DFT results

SevenNet-0 (machine-learned potential) predicts that an O-for-S substitution (site 2 of 4) in trigonal ordered HfSSe₀.₂₅Te₀.₇₅ (P3m1, #156) (substituted fraction x = 1/12) (remark: doubtful: it includes the strain energy of another functional's geometry) has a ΔE_sub of -2.40 eV.